HSE06 on r²SCAN geometries predicts that an O atom (bonded to 2 In and 1 Ga; 3.84 Å from the defect) at an O vacancy (charge 0; the missing O was bonded to 4 In; nearest metals In at 2.0 Å, In at 2.1 Å, In at 2.5 Å, In at 2.5 Å and Ga at 3.5 Å) in low-density a-InGaZnO4 (ρ = 5.53 g/cm³) (remark: such values missed their lab check; a learned potential made the glass) has a C_Q (e²qQ/h) of ¹⁷O of 5.60 MHz.
r²SCAN with semicore states gives an O atom (bonded to 3 In and 1 Ga at 1.96 to 2.19 Å) in amorphous indium gallium zinc oxide with an atomic ratio of In:Ga:Zn = 2:1:1 (quenched structure 2, no defects) (remark: such values missed their lab check; a learned potential made the glass; the sign means little, as η is near 1) a C_Q (e²qQ/h) of ¹⁷O of 2.31 MHz.
LAK on r²SCAN geometries gives an O atom (bonded to 3 In and 1 Zn at 1.94 to 2.31 Å) in amorphous indium gallium zinc oxide with an atomic ratio of In:Ga:Zn = 5:1:3 (quenched structure 1, no defects) (remark: such values missed their lab check; a learned potential made the glass) a C_Q (e²qQ/h) of ¹⁷O of 2.60 MHz.
r²SCAN with semicore states predicts that an O atom (bonded to 2 In and 2 Zn at 1.89 to 2.30 Å) in amorphous In-Zn oxide (In:Zn = 1:2) (defect-free, quenched sample 2) (remark: such values missed their lab check; a learned potential made the glass) has a C_Q (e²qQ/h) of ¹⁷O of -2.02 MHz.
HSE06 on r²SCAN geometries gives an O atom (bonded to 2 In, 1 Ga and 1 Zn; 2.83 Å from the defect) at interstitial H (charge +1; as a hydroxyl; nearest metals In at 2.5 Å, Ga at 2.7 Å, In at 2.7 Å, In at 2.9 Å and Ga at 2.9 Å) in amorphous indium gallium zinc oxide with an atomic ratio of In:Ga:Zn = 2:1:2 (remark: such values missed their lab check; a learned potential made the glass) a C_Q (e²qQ/h) of ¹⁷O of -2.55 MHz.
HSE06 on r²SCAN geometries predicts that an O atom (bonded to 2 In, 1 Ga and 1 Zn; 3.83 Å from the defect) at an O vacancy holding one H (charge +1; as H on metal; the missing O was bonded to 1 In and 2 Zn; nearest metals Zn at 2.0 Å, Zn at 2.2 Å, In at 2.5 Å, Zn at 3.0 Å and In at 3.1 Å) in amorphous In-Ga-Zn oxide (In:Ga:Zn = 2:1:3) (remark: such values missed their lab check; a learned potential made the glass; the sign means little, as η is near 1) has a C_Q (e²qQ/h) of ¹⁷O of 3.20 MHz.